r2SCAN+rVV10 gives the band of the antisymmetric C-H stretch of CH3 bonded to N (the lower in wavenumber of 2 such; 4 modes per cell) at the reacting site after the step O-SiMe3* + SiH(NMe2)3 → O-SiH(NMe2)2* + SiMe3(NMe2) (earlier: SiMe3(NMe2) binds at O-H and loses NMe2 as HNMe2) on OH-terminated α-cristobalite SiO₂(101) with 4.9 single Si-OH groups per nm² (1.6 nm² per periodic cell) (remark: not checked against measurements; the product may have lower forms) an IIR per cell (E ⊥ surface) of 55 km/mol.